First-principles data

compound; space group; functional; dominant Raman mode frequency [cm-1]; percentage of the total Raman spectral area in the strongest line; scattering efficiency of the strongest Raman line [×10⁻⁹ per cm per sr]; Raman efficiency summed over all modes [×10⁻⁹ per cm per sr]; directionally averaged high-frequency permittivity; measured
orthorhombic Ca2PN3; Cmce; DFT (r2SCAN); 449; 12; 44; 360; 4.77; -
3R-molybdenum ditelluride; -; r²SCAN+rVV10 and r²SCAN; 178; 94; 9100; 9800; 15.49; MoTe2 (2H, P63/mmc): electronic permittivity 8.4 (along c, from reflectance at 1.6 um, at liquid-nitrogen temperature)
Be2SnGeP4; I-4; DFT (r2SCAN); 326; 38; 6400; 17000; 9.74; -
Ca2Ga2SiO6(OH)2; I-42m; DFT (r2SCAN); 504; 40; 69; 170; 2.88; -
orthorhombic Li2UO4 (lithium uranate); Pnma; DFT (r2SCAN); 701; 52; 670; 1300; 4.25; -
InGe2NbO8; I-4m2; DFT (r2SCAN); 378; 18; 100; 570; 4.55; -
tetragonal PtGaTaO6; P4_2nm; DFT (r2SCAN); 630; 22; 590; 2800; 6.05; -
trigonal Mg4CdTe5; P3m1; r²SCAN+rVV10 and r²SCAN; 141; 25; 20; 81; 5.37; -